Calculated properties

Crystal & Symmetry & Functional & Calculated direct band gap [eV] & Density [g/cc] & Energy relative to competing phases [meV/atom] \\
\hline
ThClF$_3$ & #63 & HSE06 & 6.56 & 6.51 & 91 \\